First-principles data

PBEsol (partly with r2SCAN force constants) + T-matrix and Boltzmann transport gives substitutional Br on the C site (Br_{C}) in 4H-SiC (space group P63mc, No. 186) (4H, hexagonal carbon site, +3 charge state, defect density 1e20 cm⁻³, electron-phonon scattering neglected) (remark: the same calculation in r2SCAN missed its lab check on dopants that give free carriers; the defect's scattering is probably a little low; from a small supercell, whose images affect the defect strongly) an average rate of phonon scattering by defects at 2 THz of 0.86 ns⁻¹, an average rate of phonon scattering by defects at 3 THz of 7.9 ns⁻¹, an average rate of phonon scattering by defects at 4 THz of 110 ns⁻¹, an average rate of phonon scattering by defects at 6 THz of 110 ns⁻¹, an average rate of phonon scattering by defects at 8 THz of 120 ns⁻¹ and an average rate of phonon scattering by defects at 12 THz of 89 ns⁻¹.